Simulation summary

crystal, symmetry, method, result
Ge2PtRhSr, P4/nmm, r2SCAN meta-GGA, C11 176 GPa; C12 82.5 GPa; C13 89.5 GPa; C33 154 GPa; C44 55.4 GPa; C66 52.9 GPa
OsC6N4H8Cl4, P-1, r²SCAN+rVV10, C44 10.0 GPa; C55 13.2 GPa; C66 5.5 GPa; C14 2.3 GPa; C15 -0.5 GPa; C16 -1.9 GPa
AlAu2In, P2_1/m, r2SCAN meta-GGA, C44 43.1 GPa; C55 14.6 GPa; C66 47.8 GPa; C15 19.1 GPa; C25 5.0 GPa; C35 -11.4 GPa
F6Mn2V, P4_2/mnm, r²SCAN+U, C11 109 GPa; C12 91.0 GPa; C13 78.3 GPa; C33 178 GPa; C44 28.9 GPa; C66 77.8 GPa